Computed values

Task: estimate the rev-vdW-DF2//r2SCAN+rVV10 result for ZrCl4/α-quartz SiO2(0001), geminal silanol density 9.7 nm⁻² (coverage 0.70 per nm², intact) (remark: the same calculation in r2SCAN+rVV10 missed its lab check).
Answer: adsorption energy, defined as E(adsorbate/surface) − E(surface) − E(free adsorbate) -0.83 eV